Simulation summary

Calculations on tetragonal Tb5Ag2Sb in #140 with r2SCAN+rVV10 yield a ΔEf of -0.53 eV per atom.

Calculations on tetragonal Fe2PdCu (110) in #99 with r2SCAN yield a WF of 4.58 eV.

With r2SCAN, we obtain for hexagonal Hf3TaWSi3N in #182 an average volume per atom of 15.0 Å3/atom.

With r2SCAN, we obtain for rhombohedral CoPt3 in #166 a ρ_calc of 18.53 g/cm^3, an E_compound − E_competing phases of 54 meV/atom, a cohesive energy Ec of 5.52 eV per atom and a DOS at the Fermi level of 0.92 per eV per atom.

Calculations on the (100) surface of tetragonal ZnAl2Te4 (zinc aluminum telluride) in #82 with band alignment in G0W0 (on r2SCAN's bands) yield an E_vac − E_VBM at the G0W0 level of 7.01 eV and a one-shot GW electron affinity at the most stable facet of 4.07 eV.

Calculations on orthorhombic CaSn in #63 with r2SCAN yield a magnetic moment per atom of 0.00 μB/atom.

Calculations on the (11-20) surface of C40 TiSi2 in P6222 with r2SCAN yield a surface energy σ of 1.86 J m-2.

Calculations on monoclinic LiPtRhO4 in #11 with r2SCAN yield a ρ_calc of 7.71 g/cm^3, an E_compound − E_competing phases of 11 meV/atom and a cohesive energy Ec of 4.56 eV per atom.

Calculations on rhombohedral Y4Ir3TaO14 in #166 with r2SCAN yield an average volume per atom of 12.1 Å3/atom.

With r2SCAN, we obtain for trigonal Zn8I2O15 in #162 a ΔEf of -1.04 eV per atom.

Calculations on rhombohedral NaBiS2 (sodium bismuth sulfide) in #166 with r2SCAN+rVV10 yield a ΔEf of -0.90 eV per atom.

Experimentally, Ni3Sn2 (phase not stated) has a formation enthalpy of -156 kJ/mol, or -0.324 eV/atom (298 K). Calculations on Ni3Sn2 in Pnma with HSE06 yield a ΔEf of -0.29 eV per atom.

Calculations on Rb2CoTe3O12 in C2/m with r2SCAN+U yield a magnetic moment per atom of 0.00 μB/atom.

Calculations on orthorhombic GeIrO4 (100) in #65 with the study of adsorption in BEEF-vdW (on RPBE's structures) yield a BEEF-vdW ensemble standard deviation of the OH adsorption energy of 0.18 eV, a BEEF-vdW ensemble standard deviation of the OOH adsorption energy of 0.35 eV and a σ_BEEF-vdW(ΔE_ads(OH) − ΔE_ads(OOH)) of 0.18 eV.

Calculations on wurtzite-derived cadmium tin nitride (120) with r2SCAN yield an ionization energy of 4.68 eV.

Calculations on CsLaIr4Ge4 in P4/nmm with PBEsol yield a ΔEf of -0.52 eV per atom.